{"formula": "excess nitrogen atom in a-W₂C", "case": "mean over cells, most stable site half filled in equilibrium with ideal N2 gas", "xc": "RPBE on rescaled r²SCAN geometries", "remark": "not checked against measurements; a most stable site has a host atom moved to another place, and a lower one may have been missed; a learned potential made the glass", "log10 of the gas pressure in bar at 25 °C": -13.2, "log10 of the gas pressure in bar at 100 °C": -8.7, "log10 of the gas pressure in bar at 400 °C": -0.7}
{"formula": "an extra Ar atom in amorphous Ti35Al15N50", "case": "mean over cells, most stable site half filled in equilibrium with ideal Ar gas", "xc": "RPBE on rescaled r²SCAN geometries", "remark": "not checked against measurements; a site's energy may be too low, if the glass itself settled; a cell of the glass isn't fully settled; a most stable site has a host atom moved to another place, and a lower one may have been missed; the glass itself settled at a site, which makes this unsure; a learned potential made the glass", "log10 of the gas pressure in bar at 25 °C": 55.9, "log10 of the gas pressure in bar at 100 °C": 46.0, "log10 of the gas pressure in bar at 400 °C": 28.4}
{"formula": "excess oxygen atom in a-TaB₂", "case": "mean over cells, most stable site half filled in equilibrium with ideal triplet O2 gas", "xc": "PBEsol on rescaled r²SCAN geometries", "remark": "not checked against measurements; a most stable site has a host atom moved to another place, and a lower one may have been missed; a learned potential made the glass", "log10 of the gas pressure in bar at 25 °C": -71.7, "log10 of the gas pressure in bar at 100 °C": -55.3, "log10 of the gas pressure in bar at 400 °C": -26.3}
{"formula": "an extra F atom in amorphous Ti42C17N41", "case": "mean over cells, most stable site half filled in equilibrium with ideal F2 gas", "xc": "RPBE on rescaled r²SCAN geometries", "remark": "not checked against measurements; a site's energy may be too low, if the glass itself settled; a cell of the glass isn't fully settled; a most stable site has a host atom moved to another place, and a lower one may have been missed; the glass itself settled at a site, which makes this unsure; a learned potential made the glass", "log10 of the gas pressure in bar at 25 °C": -120.4, "log10 of the gas pressure in bar at 100 °C": -94.5, "log10 of the gas pressure in bar at 400 °C": -48.7}